Calculated properties

Q: What does r2SCAN molecular dynamics give for the recoil ejection of AlF from the surface of initially adsorbate-free Al(110) slab with F added at an areal density of 13.3 nm⁻² (collective kick of the AlF unit (shared ligands in) along the surface normal, outward, 1 Al–Al, 5 Al–F and 1 F–Al bonds to the surface, Al at −2.37 Å relative to the highest atom, 0.90 nm² cell, 0 K, one 12.36 eV trajectory)?
A: The surface-normal KE of AlF at 103 fs is 0.82 eV and the surface-normal KE of AlF at 129.15 fs is 0.75 eV.